{"compound": "CuSn2O3", "space_group": "P4mm", "system": "+0.75% uniaxial strain along [110]", "method": "rev-vdW-DF2", "volume per atom [Å3/atom]": 16.3}